Computed values

r²SCAN+rVV10 run on Ta12MoO33 [C2] finished: magnetic moment = 0.00 μB/atom